## BeCdSi2P4 in I-4
DFT (r2SCAN) results
phonon thermal conductivity κ$_{ph}$ in the direction where it is highest, from the Boltzmann equation with r2SCAN at 300 K: 20.57 W/(m K)

## Zn$_3$In$_2$Te$_6$ in R3
DFT (r2SCAN) results
phonon thermal conductivity κ$_{ph}$ in the direction where it is highest, from the Boltzmann equation with r2SCAN at 300 K: 3.05 W/(m K)